Simulation summary

FeNiO3 [R32] was studied in PET-OMat-S (machine-learned potential), where its shear modulus (Hill average) equals 54.12 GPa, its Young's modulus (Hill average) equals 146.5 GPa, its elastic constant C11 equals 254.7 GPa, its elastic constant C12 equals 137.9 GPa, its elastic constant C13 equals 117.3 GPa and its elastic constant C33 equals 246.1 GPa.

Within PBEsol, a 2D form of ordered W0.5Mo0.5Te2 (both in-plane lattice constants changed by +1%) is found to have an energy relative to the unstrained cell of 2.750 meV/atom and a mean in-plane stress, positive in tension of 1.258 N/m.

zinc-blende GaSb [F-43m] (+1.5% uniaxial strain along [110]) was studied in PBE, where its energy relative to the unstrained cell equals 1.353 meV/atom and its uniaxial stress, positive in tension equals 1.052 GPa.

Bi3GeSbTe7 [P3m1] (under uniaxial strain of +2.4% in the [11-20] direction, other dimensions fixed) was studied in rev-vdW-DF2, where its mean distance to the nearest neighbour equals 3.071 Å, its shortest distance from Bi to its first shell of neighbours equals 3.077 Å and its longest distance from Bi to its first shell of neighbours equals 3.297 Å.

ordered GaP0.5As0.5 [Pmn2_1] ((001) in-plane biaxial strain of +2%, no out-of-plane cell relaxation) was studied in PBEsol, where its lowest optical phonon at the zone centre (negative if imaginary) equals 76.75 cm⁻¹.

Within PBE, NaLuSe2 [R-3m] (on the lattice of NaLuS2) is found to have a calculated smallest direct gap of 2.661 eV.

MoNTi [Imma] (-1% uniaxial deformation along [010]) was studied in PBEsol, where its longest distance from N to its first shell of neighbours equals 2.106 Å and its mean transverse strain equals 0.392 %.

C4Ge2Si5Zr [Pmm2] was studied in PET-OMat-S (machine-learned potential), where its shear modulus (Hill average) equals 38.91 GPa and its Young's modulus (Hill average) equals 106.2 GPa.

CO6Si2 [C2] was studied in MACE-MPA-0 (machine-learned potential), where its lowest optical phonon at the zone centre (negative if imaginary) equals 132.5 cm⁻¹.

Within revPBE, AlC3Ti2W2 [P3m1] (-1% uniaxial deformation along [0001]) is found to have a density of states within about 0.4 eV of the Fermi level of 0.288 states/eV per atom.

L12 FeNi3 [Pm-3m] (+0.5% uniaxial deformation along [001]) was studied in EAM (force field), where its energy relative to the unstrained cell equals 0.191 meV/atom and its uniaxial stress, positive in tension equals 1.181 GPa.

B2 RhTi was studied in PBEsol, where its density equals 8.600 g/cm³, its mean distance to the nearest neighbour equals 2.664 Å, its lattice constant a equals 3.076 Å and its mean distance from the Ti site to its 8 nearest neighbours equals 2.664 Å. In the lab, it shows a = 3.126 Å (CsCl type, 1273 K, X-ray diffraction). In the lab, RhTi (phase not stated) shows a density of 8.31 g/cm³.

HfWN2 [P-6m2] was studied in MACE-MPA-0 (machine-learned potential), where its shear modulus (Hill average) equals 94.33 GPa, its Young's modulus (Hill average) equals 242.9 GPa, its elastic constant C11 equals 317.1 GPa, its elastic constant C12 equals 117.7 GPa, its elastic constant C13 equals 121.0 GPa and its elastic constant C33 equals 364.0 GPa.

C8Hf4W3Zr [Cm] (-1.2% isotropic strain within the (001) plane) was studied in PBE, where its density of states within about 0.4 eV of the Fermi level equals 0.256 states/eV per atom.

Within rigid-ion Morse (force field), MgZn4O5 [R-3m] (-1.5% biaxial strain in the (0001) plane) is found to have a volume of 9.0 Å³/atom.

Within revPBE, covellite CuS (+3.6% uniaxial deformation along [0001]) is found to have a density of states within about 0.4 eV of the Fermi level of 0.317 states/eV per atom, an energy relative to the unstrained cell of 9.225 meV/atom and a uniaxial stress, positive in tension of 4.302 GPa.

Within PBE, ordered W0.25Mo0.75N [P-3m1] is found to have a density of states within about 0.2 eV of the Fermi level of 0.373 states/eV per atom.

AgAlCu2 [F-43m] (at a pressure of 1.5 GPa) was studied in EAM (force field), where its volume equals 14.3 Å³/atom.

GeHfO6Si [P2] was studied in rSCAN (remark: doubtful), where its hole mass (harmonic mean over directions) equals 2.551 m_e.

S2SeTi3 [Cm] (+1.6% uniaxial deformation along [100]) was studied in PBEsol, where its calculated band gap equals 0.00 eV.

Within PET-MAD-S 1.6 (machine-learned potential), BiCu6In [Pmm2] (-1.5% isotropic strain within the (001) plane) is found to have an energy relative to the unstrained cell of 2.244 meV/atom and a mean in-plane stress, positive in tension of -1.594 GPa.

NaCl-type CdTe was studied in PBE, where its density of states at the Fermi level equals 0.517 states/eV per atom, its mean Fermi velocity equals 4.887 10⁵ m/s, its shear modulus (Hill average) equals 18.81 GPa, its Young's modulus (Hill average) equals 49.77 GPa, its energy relative to the wurtzite structure equals 174.8 meV/atom and its Poisson's ratio (Hill average) equals 0.323. Experimentally, CdTe (F-43m) has a shear modulus of 14.2 GPa and a Poisson's ratio of 0.4. Experimentally, CdTe (cubic, F-43m) has a Young's modulus of 36.52 GPa.

Within PBE, Al3As2Sb [I-4m2] is found to have a calculated band gap of 1.18 eV.

O7ScSi2Y [C2/c] (C2 site ordering, fraction of unlike pairs = 33%) was studied in SevenNet-0 (machine-learned potential), where its volume equals 12.7 Å³/atom.